First-principles data

- NF₃ on unpassivated hexagonal La₂O₃(0001), coverage 0.83 per nm², reacted: split into NO (with O from the surface, on La and O) and 3 × F (on La), 3 F-N bonds opened: ωB97M-V//r2SCAN+rVV10 (remark: not checked against measurements; other products may be lower) reactive adsorption energy from the gas (negative if exothermic) -6.77 eV